DFT (PBEsol) run on GaAl4P2As3 (I-4m2) finished: direction-averaged hole mass mh (harmonic mean) = 0.249 m_e, modulus of rigidity (Hill average) = 42.90 GPa, isotropic Young's modulus in the Voigt–Reuss–Hill (VRH) scheme = 108.6 GPa, C11 = 143.3 GPa, C12 = 31.04 GPa
DFT (PBEsol) run on K2TlBr3 (Immm) (remark: without LO-TO splitting) finished: maximum zone-center phonon frequency (no LO-TO splitting) = 121 cm^-1